Calculated properties

C₂₈H₂₈N₂O₈ (space group No. 2) by r²SCAN+rVV10 -> per-atom electron population of the occupied N(2p) states 2.8, barycentre of the filled part of the N 2p band referenced to the valence band edge Ev -3.98 eV